Computed values

At the PBEsol on HSE06 geometries level, Ru on Ga's site in wurtzite GaN in P63mc (charge 0, spin 1/2, about Cs symmetry, nucleus: Ga with 4 N at 1.94 to 1.95 Å, 3.17 Å from the atom with the most spin, mean of 2 alike) shows an e²qQ/h for ⁶⁹Ga of -3.77 MHz and a net spin within the atom's Voronoi cell of 0.002 electrons. At the HSE06 level, the Zn_Ga–N_O center in beta-Ga2O3 (charge +2, spin 1, on the Ga site with 4 O at a mean 1.84 Å and the O site with 3 Ga at a mean 1.91 Å, about C1 symmetry, nucleus: Ga with 4 O at 1.78 to 2.05 Å, 2.77 Å from the atom with the most spin) (remark: the ground state is unsure) shows an e²qQ/h for ⁶⁹Ga of 70.9 MHz, an asymmetry parameter of the electric-field-gradient (EFG) tensor of 0.21, a net spin within the atom's Voronoi cell of 0.019 electrons, a N_s↑ − N_s↓ in the atom's PAW sphere of 0.004 electrons, a local p-channel spin population (PAW-sphere projection) of 0.014 electrons and a N_d↑ − N_d↓ in the atom's PAW sphere of 0.005 electrons. According to PBEsol on HSE06 geometries, the Ga_Hf–Ga_Hf center in ZrHfO4 in #7 (polar orthorhombic phase, Hf and Zr in alternate (001) planes, charge -1, spin 1/2, about C1 symmetry, nucleus: Ga with 4 O at 1.90 to 1.97 Å, part of the defect, 2.7 Å from the atom with the most spin) (remark: this charge is never the stable one) has an e²qQ/h for ⁶⁹Ga of 22.4 MHz and a net spin within the atom's Voronoi cell of -0.001 electrons. According to PBEsol on HSE06 geometries, the Si_Zr–Ga_Zr center in monoclinic ZrO2 (charge 0, spin 1/2, about C1 symmetry, nucleus: Ga with 6 O at 1.92 to 2.10 Å, part of the defect, 4.93 Å from the atom with the most spin) (remark: a lower, rearranged state exists) has an e²qQ/h for ⁶⁹Ga of 20.0 MHz and a net spin within the atom's Voronoi cell of 0.000 electrons. At the DD-PBE0 on HSE06 geometries level, Tc replacing Ga in IGZO in P2/m, No. 10 (Ga and Zn ordered in rows, charge +1, spin 3/2, about Cs symmetry, nucleus: Ga with 4 O at 1.88 to 1.91 Å, 3.2 Å from the atom with the most spin) shows an e²qQ/h for ⁶⁹Ga of -10.3 MHz and a net spin within the atom's Voronoi cell of 0.009 electrons. According to DD-PBE0 on HSE06 geometries, the K_i–Ga_Si center in α-quartz SiO2 (charge +1, spin 1/2, about C1 symmetry, nucleus: Ga with 4 O at 1.75 to 1.93 Å, part of the defect, 1.93 Å from the atom with the most spin) (remark: HSE06, which gave the structure, may spread the hole too far) has an e²qQ/h for ⁶⁹Ga of 56.9 MHz and a net spin within the atom's Voronoi cell of -0.011 electrons.